Calculated properties

## diamond cubic Si, interstitial Y, charge +1, spin 1, about C3v symmetry, nucleus: Si with 4 Si at 2.35 to 2.36 Å, 5.99 Å from the atom with the most spin, mean of 3 alike
DD-PBE0 on HSE06 geometries results
remark: the ground state is unsure; the isotropic part lacks core polarization
²⁹Si Fermi contact term: -10.5 MHz
anisotropic HF interaction constant b for ²⁹Si (defined by A∥ = a + 2b): -0.19 MHz